Formula; Symmetry; Theory; Remark; Highest zone-center phonon [cm⁻¹]
Co2Cu5; Immm; PET-OMat-S (machine-learned potential); without LO-TO splitting; 255
SrPd2GaSn; P4/nmm; PET-MAD-S 1.6 (machine-learned potential); without LO-TO splitting; 186
Ag2ZnSiS4; Pmn21; PET-OMat-S (machine-learned potential); without LO-TO splitting; 505
CdZn4SSe4; I-4m2; Stillinger-Weber (force field); without LO-TO splitting; 426
VGaO3; Cmcm; MACE-MPA-0 (machine-learned potential); "not the ground state; without LO-TO splitting"; 661
Fe3Ga2; R-3m; PBEsol; without LO-TO splitting; 270
Ti2TaAl3; Cmmm; PET-OMAD-S (machine-learned potential); without LO-TO splitting; 312
HgZn2Se2Te; P3m1; MACE-MPA-0 (machine-learned potential); without LO-TO splitting; 206
Y5CuGa4; P4/mmm; PET-OMAD-S (machine-learned potential); without LO-TO splitting; 166
ordered W0.75Mo0.25C; Imm2; PET-OMat-S (machine-learned potential); without LO-TO splitting; 754
Ga3NPSb; Imm2; LDA; without LO-TO splitting; 432
Ba2Bi2O2Te3; C2/m; SevenNet-0 (machine-learned potential); without LO-TO splitting; 473
MoFePtNi; I-4m2; PBEsol; without LO-TO splitting; 255
Cd2ZnWO6; P2_1/c; PET-MAD-S 1.6+D3(BJ) (machine-learned potential); without LO-TO splitting; 819
TiIrCoAl; P4mm; PBEsol; without LO-TO splitting; 416
SrGaSb; Pnma; PET-OMAD-S (machine-learned potential); without LO-TO splitting; 193
Sc3Ir2Cu; P4/mmm; PET-OMAD-S (machine-learned potential); without LO-TO splitting; 299
Ti4PdS8; I-4m2; MACE-MPA-0 (machine-learned potential); without LO-TO splitting; 369
Co4Zn; I4/m; MACE-MPA-0 (machine-learned potential); without LO-TO splitting; 229
TiMo2RuN4; P-3m1; PBEsol; without LO-TO splitting; 573
Mg2YPd4Al; R-3m; PET-OMAD-S (machine-learned potential); without LO-TO splitting; 320
Ta3Se4; P63/m; PBEsol; without LO-TO splitting; 263
Y6C2NTe3; C2/m; PBEsol; without LO-TO splitting; 406
Co2PtNi3; Amm2; PET-OMat-S (machine-learned potential); without LO-TO splitting; 268